DFT results

Q: What does r2SCAN+rVV10 give for Cs3K9O4I4 [P4/mmm]?
A: The net magnetic moment is 0.00 μB/atom.

Task: estimate the r2SCAN meta-GGA result for NiZn [No. 141].
Answer: net magnetic moment 0.00 μB/atom

Task: estimate the r2SCAN meta-GGA result for Li2Th5As2O8 [I4/mmm].
Answer: net magnetic moment 0.00 μB/atom

Task: estimate the r2SCAN meta-GGA result for Pt$_3$HgTl$_2$ [No. 191].
Answer: net magnetic moment 0.00 μB/atom

Task: estimate the r2SCAN meta-GGA result for Pb$_2$ZnTeO$_6$ [No. 225].
Answer: net magnetic moment 0.00 μB/atom

Task: estimate the r2SCAN+D4 result for claudetite (arsenic trioxide).
Answer: net magnetic moment 0.00 μB/atom

Q: What does r2SCAN meta-GGA give for Li$_4$H$_3$F [No. 156]?
A: The net magnetic moment is 0.00 μB/atom.

Task: estimate the r2SCAN meta-GGA result for HfRhGe [No. 62].
Answer: net magnetic moment 0.00 μB/atom

Q: What does HSE06 hybrid DFT give for rhombohedral perovskite potassium niobate?
A: The net magnetic moment is 0.00 μB/atom.

Task: estimate the rev-vdW-DF2 result for SrPbO$_2$ [No. 11].
Answer: net magnetic moment 0.00 μB/atom

Task: estimate the r2SCAN meta-GGA result for KLuO$_2$ [No. 166].
Answer: net magnetic moment 0.00 μB/atom

Q: What does rev-vdW-DF2 give for Sn2(BF4)F3 [P31m]?
A: The net magnetic moment is 0.00 μB/atom.

Task: estimate the r2SCAN+rVV10 result for Ti$_3$InN [No. 221].
Answer: net magnetic moment 0.00 μB/atom

Q: What does r2SCAN+D4 give for moncheite (platinum ditelluride)?
A: The net magnetic moment is 0.00 μB/atom.

Q: What does HSE06+D3 give for half-Heusler ScPtSb?
A: The net magnetic moment is 0.00 μB/atom.

Q: What does r2SCAN meta-GGA give for Li$_2$PoCl$_6$ [No. 162]?
A: The net magnetic moment is 0.00 μB/atom.

Task: estimate the r2SCAN+rVV10 result for LiBaCd$_3$P$_3$ [No. 160].
Answer: net magnetic moment 0.00 μB/atom

Q: What does r2SCAN+rVV10 give for LiScSe$_2$ [No. 156]?
A: The net magnetic moment is 0.00 μB/atom.

Task: estimate the r2SCAN meta-GGA result for ThOs$_3$Si$_2$ [No. 191].
Answer: net magnetic moment 0.00 μB/atom

Q: What does rev-vdW-DF2 give for CuInCl$_4$ [No. 82]?
A: The net magnetic moment is 0.00 μB/atom.

Task: estimate the r2SCAN meta-GGA result for LiCeB [No. 189].
Answer: net magnetic moment 0.00 μB/atom

Task: estimate the r2SCAN meta-GGA result for Li3PdHF2 [R3m].
Answer: net magnetic moment 0.00 μB/atom

Task: estimate the r2SCAN meta-GGA result for Rh2FeIn [Fm-3m].
Answer: net magnetic moment 1.13 μB/atom

Q: What does r2SCAN+rVV10 give for CsCuMgS$_2$ [No. 119]?
A: The net magnetic moment is 0.00 μB/atom.

Task: estimate the r2SCAN meta-GGA result for NaZn$_3$GaO$_5$ [No. 1].
Answer: net magnetic moment 0.00 μB/atom

Task: estimate the r2SCAN meta-GGA result for Li$_4$PdH$_2$F$_2$ [No. 139].
Answer: net magnetic moment 0.00 μB/atom

Q: What does r2SCAN+rVV10 give for LiPb$_2$InS$_4$ [No. 12]?
A: The net magnetic moment is 0.00 μB/atom.

Q: What does r2SCAN+rVV10 give for CaGeTe$_2$ [No. 6]?
A: The net magnetic moment is 0.00 μB/atom.

Q: What does r2SCAN meta-GGA give for BaCuP [No. 194]?
A: The net magnetic moment is 0.00 μB/atom.

Q: What does r2SCAN meta-GGA give for MgOsB$_4$ [No. 65]?
A: The net magnetic moment is 0.00 μB/atom.

Task: estimate the r2SCAN+rVV10 result for RbSrAs [No. 62].
Answer: net magnetic moment 0.00 μB/atom

Task: estimate the DFT (PBEsol) result for SmCo2N2 [I4/mmm] (remark: 4f moments left out).
Answer: net magnetic moment 0.00 μB/atom